First-principles data

TiN (space group Fm-3m), ordered alloy with W on 1 of 8 Ti sites, neutral Ti7WN8 cell of symmetry Fm-3m, in tension along [100], other stresses relaxed by r2SCAN (remark: not checked against measurements; earlier instabilities weren't tested; the pure host has one before its peak; too small to tell from the k-mesh's error) -> relative change in theoretical tensile strength σ$_{th}$ vs. the pure host -0.2 %